Simulation summary

Formula; Space group; Theory; Mean atomic volume [Å³ per atom]
Rb2CaF4; I4/mmm, #139; r²SCAN+rVV10; 19.2